{"compound": "CH3OH adsorbed on Ir(111) precovered with 1.9 (Cp) per nm²", "system": "1.61 nm² cell", "method": "rev-vdW-DF2", "remark": "the layer has a lower arrangement that the search missed", "longest carbon-hydrogen bond length in the adsorbate [angstrom]": 1.11, "C–O bond distance in the adsorbate [angstrom]": 1.43, "O–H bond distance in the adsorbate [angstrom]": 0.99}